Computed values

Ba2Pt6SnGe (C2/m, No. 12), neutral Pt_{i}, 30-atom host supercell by optB88-vdW → density of states within about 0.4 eV of the Fermi energy 0.386 states/eV per atom
Ba2CPNBr2 (Cm) by r2SCAN50 → computed band gap 6.0 eV
Ca2Fe2O4BrCl (Cm, No. 8) by hybrid DFT (HSE06) → computed band gap 2.8 eV
Au2AgInSb (11-20) surface (P3m1, No. 156), thickness t = 6.4 Å by r2SCAN+SOC (remark: doubtful: it includes the strain energy of another functional's geometry) → surface energy 0.6 J m⁻²
MnZn2N3 (Cmc21), (100) surface, 9.4 Å film by DFT (r2SCAN) (remark: not the ground state) → E_vac − E_VBM 4.6 eV
W2Sn2Te5S3 (P1) by rVV10 → computed band gap 0.0 eV
IrNi3Ge2 (Pmc21), Ga substituting for Ge (next to 4 Ir and 5 Ni), 1 in 8 by PET-OMat-S (machine-learned potential) → ΔE_sub -0.2 eV
Rb2KRhCl6 (P-3m1, No. 164), neutral Rh_{i}, 30-atom host supercell by DFT (PBEsol) → total magnetic moment per cell 1 μ_B, largest single-site spin moment (m_max) 0.302 μ_B
In2SeS (P6_3mc, No. 186), sheet, 2-layer by rVV10 → electron effective mass m* 0.18 mₑ
KNbO3 (Pm), La substituting for K, 1 in 6 by DFT (r2SCAN) → cell parameter a 4.009 Å, b-axis lattice constant 4.001 Å, unit-cell edge length c 4.012 Å, ⟨dNN⟩ (dopant site, 12-fold coordination) 2.750 Å, relative change in volume per atom -1.114 %
Ag5In (R32, No. 155), Ga_{In}, 1 out of 4 by r2SCAN+D4+SOC (remark: doubtful: it includes the strain energy of another functional's geometry) → ΔE_sub 0.3 eV
Pb3SeTe2 (Pmmn, No. 59) by PET-OMAD-S (machine-learned potential) → cell volume per atom 32 Å³/atom
Ti11Sb5 (C2, No. 5), neutral Ti_{Sb} (site 2 of 2), 32-atom host supercell by DFT (r2SCAN) → avg. 1NN radial relaxation around the defect (+ outward, − inward) -0.056 Å, largest displacement of a host atom 0.264 Å
Ta6Al7, (10-11) film, about 13 Å thick, with germanium in place of the outermost aluminum by DFT (r2SCAN) → work function φ 3.9 eV
HfPt2S3Se3 (Cm), sheet, 1 layer by r2SCAN+D3(BJ) (remark: doubtful) → EA 4.9 eV
WV2O6 (100) surface (P4_2/mnm, No. 136), thickness t = 7.0 Å by DFT (PBEsol) → surface energy 1.0 J m⁻²
CoN2O2I (Pnma, No. 62), C_{N} (site 1 of 2), 1 out of 16 by DD-RSH-CAM (remark: doubtful: the cells may be in different spin or electronic states, so their differences needn't come from the stated change) → computed largest Eg near the Fermi energy 4.671 eV, computed HOMO-LUMO gap 4.671 eV, largest single-site spin moment (m_max) 2.610 μ_B
InAl3P2As2 (P3m1, No. 156), S_{P} (next to 1 Al and 3 In), 1 out of 18 by r2SCAN+rVV10 (remark: doubtful) → total magnetic moment per cell 0.474 μ_B, largest single-site spin moment (m_max) 0.007 μ_B
YScTi2V2Ir4 (C222) by DFT (r2SCAN) → volumetric mass density 10.07 g/cm^3, mean distance to the closest neighbouring atom 2.621 Å, cell parameter a 5.920 Å, b-axis lattice constant 10.34 Å, unit-cell edge length c 5.931 Å, average distance from Y to its 16 nearest neighbors 3.278 Å
MgCdTe2 (R3m), (11-20) surface, 11.4 Å film by mBEEF (remark: doubtful: it includes the strain energy of another functional's geometry) → surface energy 0.3 J m⁻²
LiCl, (110) film, about 12 Å thick, with silver in place of the outermost lithium by DFT (r2SCAN) → EA 3.9 eV
Mg4VO5 (001) surface (I4/m, No. 87), thickness t = 8.5 Å by hybrid DFT (HSE06) (remark: not the ground state) → surface energy 1.0 J m⁻²
HfSeTe (F-43m, No. 216) by hybrid DFT (HSE06) → computed minimum direct band gap 0.306 eV
CoAl3 (0001) surface (P6_3/mmc, No. 194), thickness t = 7.5 Å by BEEF-vdW → work function φ 3.9 eV